r²SCAN run on copper(I) tetracyanoborate (CuBC4N4) (P-43m), molybdenum dopant on a copper site, site fraction 1/4 finished: total spin moment m_s of the cell = 1 μB, highest spin moment of any atom = 0.236 μB
HSE12 run on Pt2Se10Sn2V (P-3m1), neutral vanadium antisite on the platinum site, supercell size: 45 atoms finished: total spin moment m_s of the cell = 6.474 μB, highest spin moment of any atom = 1.983 μB
r²SCAN run on tetragonal H6NO4P, germanium dopant on a phosphorus site, site fraction 1/4 finished: total spin moment m_s of the cell = 1 μB
mBJ run on Mg3Se2Te (Cc), Sb substituting for Se (site 1 of 2), 1 in 16 finished: total spin moment m_s of the cell = 1 μB, highest spin moment of any atom = 0.283 μB
PBEsol+U run on delafossite CuLaO2 (R-3m), germanium dopant on a copper site, site fraction 1/8 finished: total spin moment m_s of the cell = 1 μB, highest spin moment of any atom = 0.281 μB
OFR2 run on C40 chromium disilicide, cadmium dopant on a silicon site, site fraction 1/18 finished: total spin moment m_s of the cell = 1.918 μB, highest spin moment of any atom = 0.647 μB
GGA-PBEsol run on Ag2K2Se4Ti (C222), calcium dopant on a potassium site, site fraction 1/8 finished: total spin moment m_s of the cell = 1 μB, highest spin moment of any atom = 0.267 μB
GGA-PBEsol run on cubic magnesium hexafluorozirconate, vanadium dopant on a zirconium site, site fraction 1/4 finished: total spin moment m_s of the cell = 1 μB, highest spin moment of any atom = 0.836 μB
r²SCAN run on Ni2O7Y2 (Fd-3m), sulfur dopant on an oxygen site (next to 2 Ni), site fraction 1/28 finished: total spin moment m_s of the cell = 4 μB, highest spin moment of any atom = 0.947 μB
GGA-PBEsol run on indium zinc sulfide (ZnIn2S4), neutral vacancy on the sulfur sublattice (next to 3 Zn) in a sheet, supercell size: 28 atoms (remark: doubtful: the moment doesn't fit the electron count, so bands are partly filled on this k-mesh) finished: total spin moment m_s of the cell = 0.949 μB, highest spin moment of any atom = 0.064 μB
HSE12 run on N6Sc3TaTi2 (C2/m), vanadium dopant on a titanium site, site fraction 1/6 finished: total spin moment m_s of the cell = 1.409 μB
GGA-PBEsol run on HfO4Sn (P-42_1m), gallium dopant on a tin site, site fraction 1/4 (remark: doubtful) finished: total spin moment m_s of the cell = 0.163 μB, highest spin moment of any atom = 0.020 μB
r²SCAN+D3(BJ) run on TiSn3S2Se6 (P3m1), Sc substituting for Ti, 1 in 4 (remark: doubtful: the moment doesn't fit the electron count, so bands are partly filled on this k-mesh) finished: total spin moment m_s of the cell = 0.556 μB, highest spin moment of any atom = 0.055 μB
r²SCAN run on ordered AlTa0.5Nb0.5O4 (Cm), phosphorus dopant on an oxygen site (site 6 of 8), 6.25% P doping finished: total spin moment m_s of the cell = 1 μB, highest spin moment of any atom = 0.327 μB
r²SCAN+D3(BJ) run on Cd3SSe2 (Cc), phosphorus dopant on a sulfur site, site fraction 1/6 (remark: doubtful: the moment doesn't fit the electron count, so bands are partly filled on this k-mesh) finished: total spin moment m_s of the cell = 0.739 μB, highest spin moment of any atom = 0.216 μB
r²SCAN+rVV10 run on Cl4CuLi3 (R3m), oxygen dopant on a chlorine site (site 4 of 4), site fraction 1/16 finished: total spin moment m_s of the cell = 1 μB, highest spin moment of any atom = 0.348 μB
BEEF-vdW run on Sr3TiO5 (I4/mcm), Rb substituting for Sr (10-fold site), 1 in 12 finished: total spin moment m_s of the cell = 1.002 μB, highest spin moment of any atom = 0.225 μB
GGA-PBEsol run on Y2V2O7 (C2/m), Cl substituting for O (site 3 of 3), 1 in 21 finished: total spin moment m_s of the cell = 7 μB, highest spin moment of any atom = 1.131 μB
HISS run on MnSe8Ti4 (R-3m), tin dopant on a titanium site (site 2 of 2), site fraction 1/16 (remark: doubtful) finished: total spin moment m_s of the cell = 28 μB
GGA-PBEsol run on Mg2C (Fm-3m), Rh substituting for Mg, 2.5% Rh (remark: doubtful: the cell's symmetry or starting geometry may have kept it from a lower structure) finished: total spin moment m_s of the cell = 3 μB, highest spin moment of any atom = 0.989 μB
GGA-PBEsol run on Al5In2Sb7 (Imm2), neutral vacancy on the antimony sublattice (site 1 of 4), supercell size: 28 atoms (remark: doubtful) finished: total spin moment m_s of the cell = 0.271 μB, highest spin moment of any atom = 0.033 μB
r²SCAN+D3(BJ) run on Ruddlesden-Popper Ba2O4Zr (I4/mmm), vanadium dopant on a zirconium site, site fraction 1/5 finished: total spin moment m_s of the cell = 1 μB, highest spin moment of any atom = 0.835 μB
SCAN+rVV10 run on rutile SnO2 (P42/mnm), Cu substituting for Sn, 1 in 8 (remark: doubtful: the moment doesn't fit the electron count, so bands are partly filled on this k-mesh) finished: total spin moment m_s of the cell = 0.507 μB, highest spin moment of any atom = 0.279 μB
r²SCAN+rVV10 run on cadmium polonide (CdPo) (F-43m), neutral cadmium antisite on the polonium site, supercell size: 32 atoms (remark: doubtful: the moment doesn't fit the electron count, so bands are partly filled on this k-mesh) finished: total spin moment m_s of the cell = 0.593 μB, highest spin moment of any atom = 0.061 μB
HSEsol run on Mo3S5Te3Zr (P3m1), selenium dopant on a sulfur site (site 4 of 5), site fraction 1/20 (remark: doubtful: the run may have ended in a false, metastable or unconverged electronic or spin state) finished: total spin moment m_s of the cell = 1.844 μB, highest spin moment of any atom = 0.212 μB
GGA-PBEsol run on CaF8HfLi2 (I-4), neutral hafnium interstitial, supercell size: 24 atoms finished: total spin moment m_s of the cell = 2 μB, highest spin moment of any atom = 0.272 μB
r²SCAN+D3(BJ) run on Ca3Li4N6Si2 (C2/m), neutral lithium antisite on the calcium site (8-fold site), supercell size: 30 atoms (remark: doubtful: the moment doesn't fit the electron count, so bands are partly filled on this k-mesh) finished: total spin moment m_s of the cell = 0.669 μB, highest spin moment of any atom = 0.050 μB
LDA+U run on O5Sc2Ti (Cmc2_1), manganese dopant on a scandium site (site 1 of 2), site fraction 1/12 finished: total spin moment m_s of the cell = 4 μB, highest spin moment of any atom = 3.743 μB
vdW-DF2 run on ordered MoS1.5Se0.5 (P-6m2), bromine dopant on a sulfur site (site 3 of 3), site fraction 1/18 (remark: doubtful) finished: total spin moment m_s of the cell = 0.245 μB, highest spin moment of any atom = 0.050 μB
r²SCAN+rVV10 run on calcium titanium oxide (CaTiO3) (Imma), nitrogen dopant on an oxygen site (4-fold site), site fraction 1/24 finished: total spin moment m_s of the cell = 1 μB, highest spin moment of any atom = 0.642 μB
GGA-PBEsol run on strontium stannate (SrSnO3) (Imma), silver dopant on a tin site, 12.5% Ag doping finished: total spin moment m_s of the cell = 1 μB, highest spin moment of any atom = 0.299 μB
GGA-PBEsol run on ferroelectric RDP (Fdd2), fluorine dopant on an oxygen site (next to 1 H and 1 P), site fraction 1/16 (remark: doubtful) finished: total spin moment m_s of the cell = 0.407 μB, highest spin moment of any atom = 0.009 μB